Formula & Space group & System & Method & Remark & Result \\
\hline
gas-phase electron-impact dissociative ionization e + BeCl$_{2}$ → BeCl⁺ + Cl + 2e & - & - & ωB97M-V//ωB97X-D3(BJ) & not checked against measurements & thermochemical threshold at 0 K 14.17 eV \\
XeF$_{2}$ on clean Mo(110) & - & coverage 0.89 per nm², reacted: split into Xe (on Mo) and 2 × F (on Mo), 2 Xe-F bonds opened & rev-vdW-DF2 & - & closest bonding distance of adsorbate F to surface Mo 2.14 Å \\
Y3Ni4B4C3 & I4/mmm & r2SCAN structure & DFT-PBEsol & - & Sharvin conductance per unit area through the (001) plane 0.308 ×10¹⁵ S/m²; Sharvin conductance per unit area through the (100) plane 0.396 ×10¹⁵ S/m²; Sharvin conductance per unit area through the (110) plane 0.423 ×10¹⁵ S/m²; Sharvin conductance per unit area through the (101) plane 0.395 ×10¹⁵ S/m²; Sharvin conductance per unit area through the (111) plane 0.422 ×10¹⁵ S/m² \\
m-zirconium dioxide & - & Te$_{\mathrm{O}}$ defect, at the O site with 3 Zr neighbors (average distance 2.09 Å), spin moment 0 μB in the 0 charge state and 1 μB in the -1 charge state & HISS & - & configuration coordinate displacement ΔQ for the 0/-1 transition 1.93 amu^½ Å; maximum atomic displacement between charge states 0 and -1 0.18 Å \\